First-principles data

tetragonal VNi [P4/mmm] | DFT (r2SCAN) | B_0 225 GPa
triclinic C11H14N2O4 [P-1] | r²SCAN+rVV10 shifted to the HSE06 gap | principal index of refraction at λ = 589 nm with vibration direction 43° from c 1.51 | refractive index at 589 nm in a direction 41° from the b axis 1.92 | refractive index for 589 nm light polarised at an angle of 38° to the a-axis 2.25
Rh4InGa3 [I4/mmm] | DFT (r2SCAN) | number of electrons in occupied 4d states per Rh atom 8.4 | Rh 4d-band center vs. E_F (occupied states) -2.88 eV | number of electrons in occupied 5s states per In atom 0.9 | In 5s-band center vs. E_F (occupied states) -7.43 eV | number of electrons in occupied 5p states per In atom 2.0 | In 5p-band center vs. E_F (occupied states) -4.69 eV
cubic Fe2WGa [Fm-3m] | DFT (r2SCAN) | bare plasma frequency ω_pl 3.93 eV | Fermi velocity v_F (rms) 4.40 ×10⁵ m/s | ρλ 15.2 ×10⁻¹⁶ Ω m²